CrPd₃Au₂ (space group C2/m), Mo substituting for Cr, 1 in 6
functional: DFT-PBEsol
remark: not the ground state; doubtful
density of electronic states g(E) within roughly 0.4 eV on either side of the Fermi level: 0.791 states/eV per atom
spin polarization near the Fermi level: 31.57 %
total spin moment ms of the cell: 15.23 Bohr magnetons
maximum site-projected spin moment: 2.907 Bohr magnetons

Ca₅Ga₃ (space group Fmmm), Ba substituting for Ca (4-fold site), 1 in 20
functional: HSE12s
density of electronic states g(E) within roughly 0.4 eV on either side of the Fermi level: 0.586 states/eV per atom

ordered Zr₀.₅Ti₀.₅Se₀.₅Te₁.₅ (space group Pm), Al substituting for Ti, 1 in 4
functional: HSE06+D3(BJ)
remark: doubtful: the average over energy may be far from the value at the Fermi level itself, and can even change the other way
density of electronic states g(E) within roughly 0.4 eV on either side of the Fermi level: 0.179 states/eV per atom

MnPd6Al (space group P4/mmm), neutral Al-on-Mn antisite, 32-atom cell
functional: r2SCAN+rVV10
density of electronic states g(E) within roughly 0.4 eV on either side of the Fermi level: 0.745 states/eV per atom
spin polarization near the Fermi level: -0.93 %
total spin moment ms of the cell: 13.76 Bohr magnetons
maximum site-projected spin moment: 4.236 Bohr magnetons

Hf₂Sb (space group I4/mmm), Bi substituting for Sb, 1 in 16
functional: vdW-DF2
density of electronic states g(E) within roughly 0.4 eV on either side of the Fermi level: 0.720 states/eV per atom

Ni₂GaGeO₆ (space group R3), neutral Ni-site vacancy (site 1 of 2), 40-atom cell
functional: OFR2
density of electronic states g(E) within roughly 0.4 eV on either side of the Fermi level: 0.179 states/eV per atom
spin polarization near the Fermi level: 88.25 %
total spin moment ms of the cell: 8 Bohr magnetons
maximum site-projected spin moment: 1.263 Bohr magnetons

Cr₃OsS₄ (space group P1̄)
functional: HISS
density of electronic states g(E) within roughly 0.4 eV on either side of the Fermi level: 0.162 states/eV per atom

MnNi₅P (space group P4/mmm), neutral Mn-site vacancy, 28-atom cell
functional: DFT-r2SCAN
density of electronic states g(E) within roughly 0.4 eV on either side of the Fermi level: 0.746 states/eV per atom
spin polarization near the Fermi level: -11.63 %
total spin moment ms of the cell: 14.92 Bohr magnetons
maximum site-projected spin moment: 3.839 Bohr magnetons